Formula  Space group  Case  Theory  Calculated maximum gap around the Fermi energy [eV]  Calculated HOMO-LUMO gap [eV]  net spin magnetization integrated over the cell [μB]  Largest single-site spin moment (m_max) [μB]
Cd3Ga2HfO8  P1, no. 1  Cu_Cd (site 3 of 3), 1 out of 6  HSE06 hybrid DFT  2.607  2.607  1  0.771